Computed values

We ran B2GP-PLYP-D3(BJ)//ωB97X-D3(BJ) on the gas-phase dissociative ionization e⁻ + InBr3(py) → InBr3⁺ + pyridine + 2 e⁻ (py: pyridine) (remark: not checked against measurements) and found that its reaction threshold energy from thermochemistry at 0 K is 11.56 eV.
When oxygen-deficient ferroelectric o-phase HfO2 (Pca2_1), uncompensated, O-site vacancy fraction 4.69% (Hf32O61 cell at zero stress, coherent polarization reversal along the Pbcm pathway, O ions moving across the cation planes) is calculated with HSE06 on r2SCAN+rVV10 geometries (remark: not checked against measurements), the ferroelectric switching barrier is 168.4 meV per formula unit.